GeHf3O8 in Cmmm, #65 by DFT-r2SCAN => electron effective mass m* 0.58 m₀
Hf2Sn2SeS7 in P1, +1.5% biaxial strain in the (001) plane by DFT-PBEsol (remark: doubtful: the gap is so narrow that the bands may be inverted) => electron effective mass m* 0.48 m₀
ZnSiN2 in R-3m by DFT-PBEsol => electron effective mass m* 0.43 m₀
β-CrO4P, biaxially strained by +3% in the (001) plane, cell otherwise fixed by DFT-r2SCAN (remark: not the ground state) => electron effective mass m* 1.41 m₀